* BiRuO3 in R3m: AM05 magnetization M 0.00 Bohr magnetons per atom
* MnAl3O6 in R3, #146: DFT (PBE) magnetization M 0.40 Bohr magnetons per atom
* Sr2RuNbO6 in P4/mmm: DFT (r2SCAN) magnetization M 0.12 Bohr magnetons per atom
* Mn3SnN in R-3m, #166, biaxial ε_∥ = +2.4%, (0001) plane: hybrid DFT (HSE06) magnetization M 0.00 Bohr magnetons per atom; vs experiment: unstrained Mn3SnN (perovskite, Pm-3m): saturation moment per atom = 0.396 μB (ferromagnetic, per Mn atom)